Calculated properties

c-In₂O₃, Sn_{In}–Oᵢ complex, charge 0, spin 1/2, on the In site with 6 O at a mean 2.19 Å, about C1 symmetry, nucleus: In with 6 O at 2.12 to 2.28 Å, 2.53 Å from the atom with the most spin by PBEsol on HSE06 geometries (remark: this charge is never the stable one) => quadrupolar coupling constant CQ of ¹¹⁵In 154 MHz, atomic spin population (Voronoi partitioning) 0.005 electrons